| compound | system | theory | remark | electronic energy of the third intermediate relative to the separated reactants (with the bond whole and a new group other than water on the metal) [kJ/mol] | electronic energy of the fourth transition state relative to the separated reactants (Sc-O breaks) [kJ/mol] | electronic energy of the product complex relative to the separated reactants [kJ/mol] |
|---|---|---|---|---|---|---|
| splitting of ScF2(H2O)-OSc(OH)2(H2O) (Sc2O3 model cluster) at the Sc–O bond by H2O2 (its O–O bond remaining unbroken) under aqueous conditions | plus 3 explicit H2O, etchant conc. 1 M, route beginning with attachment of the incoming group to the metal | ωB97M-V/SMD//B3LYP-D4 | this method missed its lab check; includes the metal's uptake of water; the metal may hold too few waters; forms with a further bridge, which can be much lower, were left out | -166.4 | -129.4 | -128.8 |